Calculated properties

We ran GGA-PBEsol on trigonal TiMoC (space group P3m1, no. 156) and found that its formation enthalpy is -0.51 eV per atom. We ran LAK on hexagonal MoSiC2 (space group P6_3mc, no. 186) (remark: doubtful: it includes the strain energy of another functional's geometry) and found that its formation enthalpy is 0.29 eV per atom. We ran GGA-PBEsol on Ru2ZnSn (space group P4/mmm) and found that its formation enthalpy is 0.00 eV per atom. When trigonal TaNbCN (space group P321, no. 150) (1 + 1 superlattice) is calculated with PET-MAD-S 1.6 (machine-learned potential), the formation enthalpy is -0.83 eV per atom. We ran PBE+D3(BJ) on orthorhombic MgCdZn2S3Te (space group Pmm2, no. 25) (1 + 1 superlattice) (remark: doubtful: it includes the strain energy of another functional's geometry) and found that its formation enthalpy is -0.82 eV per atom. We ran GGA-PBE on AuCuSn2 (space group Pmma) and found that its formation enthalpy is -0.09 eV per atom. We ran PBE+D3 on tetragonal Ba2Sr2TeSe3 (space group P4/mmm, no. 123) (1 + 1 superlattice) (remark: doubtful: it includes the strain energy of another functional's geometry) and found that its formation enthalpy is -2.10 eV per atom. We ran GGA-PBEsol on YAl2Ge2 (space group P-3m1) and found that its formation enthalpy is -0.46 eV per atom. When C15 SrPd2 is calculated with r2SCAN meta-GGA, the formation enthalpy is -0.67 eV per atom. We ran r2SCAN meta-GGA on monoclinic RuPtNi2Ge4 (space group Pm, no. 6) (remark: doubtful: it includes the strain energy of another functional's geometry) and found that its formation enthalpy is -0.33 eV per atom. When tetragonal Y2TaNbO8 (space group P-4m2, no. 115) (2 + 2 superlattice) is calculated with GGA-PBEsol (remark: doubtful: it includes the strain energy of another functional's geometry), the formation enthalpy is -3.21 eV per atom. We ran PW91 on MgCdZn2O4 (space group P4/mmm) (2 + 2 superlattice) and found that its formation enthalpy is -1.63 eV per atom. We ran r2SCAN+D3(BJ) on rhombohedral InGaO3 (space group R3c, no. 161) (remark: doubtful: it includes the strain energy of another functional's geometry) and found that its formation enthalpy is -1.98 eV per atom. When orthorhombic Al2Ga2P3As (space group Amm2, no. 38) (1 + 1 superlattice) is calculated with GGA-PBE, the formation enthalpy is -0.49 eV per atom. We ran GGA-PBE on hexagonal yttrium scandate (space group P6_3/mmc, no. 194) and found that its formation enthalpy is -3.56 eV per atom. We ran SCAN on PdPtGeSi (space group Pm) (1 + 1 superlattice) (remark: doubtful: it includes the strain energy of another functional's geometry) and found that its formation enthalpy is -0.63 eV per atom. We ran GGA-PBEsol on orthorhombic In2Ga2AsSb3 (space group Pmm2, no. 25) (remark: doubtful: it includes the strain energy of another functional's geometry) and found that its formation enthalpy is -0.11 eV per atom. When cubic lanthanum aluminate (space group Pm-3m, no. 221) is calculated with GGA-PBEsol, the formation enthalpy is -3.45 eV per atom. Experiment gives LaAlO3 (perovskite, R-3c) a formation enthalpy of -1801.6 kJ/mol (298 K). We ran GGA-PBEsol on monoclinic ScTlSeS (space group P2/m, no. 10) (1 + 1 superlattice) and found that its formation enthalpy is -1.32 eV per atom. We ran DFT-LDA on monoclinic ZrSnSe4 (space group C2/m, no. 12) and found that its formation enthalpy is -0.82 eV per atom. We ran r2SCAN meta-GGA on hexagonal NiFe (space group P-6m2, no. 187) (remark: doubtful: it includes the strain energy of another functional's geometry) and found that its formation enthalpy is 0.03 eV per atom. We ran DFT-LDA on MoRu2Co (space group P-6m2) and found that its formation enthalpy is 0.13 eV per atom. When cubic strontium hydride (space group Fm-3m, no. 225) is calculated with GGA-PBEsol, the formation enthalpy is -0.55 eV per atom. In the lab, SrH2 (Pnma) shows a formation enthalpy of -180.5 kJ/mol (298 K). When trigonal K2PtC2 (space group P-3m1, no. 164) is calculated with GGA-PBE (remark: doubtful: it includes the strain energy of another functional's geometry), the formation enthalpy is -0.14 eV per atom. We ran DFT-LDA on TiCrCo2Sb2 (space group R3m) (remark: doubtful: it includes the strain energy of another functional's geometry) and found that its formation enthalpy is -0.34 eV per atom. When rhombohedral Ni2SeS (space group R3m, no. 160) (1 + 1 superlattice) is calculated with WC (remark: doubtful: it includes the strain energy of another functional's geometry), the formation enthalpy is -0.39 eV per atom. We ran GGA-PBE on hexagonal ZrNbN2 (space group P-6m2, no. 187) and found that its formation enthalpy is -1.40 eV per atom. We ran PET-MAD-S 1.6 (machine-learned potential) on orthorhombic TiSnSi2Ge4 (space group P222_1, no. 17) (2 + 2 superlattice) and found that its formation enthalpy is 0.18 eV per atom. We ran PET-OMAD-S+D3(BJ) (machine-learned potential) on monoclinic MgSiS3 (space group Cc, no. 9) and found that its formation enthalpy is -1.01 eV per atom. We ran DFT-LDA on orthorhombic CsKNa2Au4 (space group Pmmm, no. 47) (1 + 1 superlattice) and found that its formation enthalpy is -0.16 eV per atom. When hexagonal Y2Fe2CuNi6Pt (space group P-6m2, no. 187) (1 + 1 superlattice) is calculated with GGA-PBEsol, the formation enthalpy is -0.28 eV per atom. We ran GGA-PBEsol on trigonal HfTiNbN3 (space group P3m1, no. 156) and found that its formation enthalpy is -1.70 eV per atom.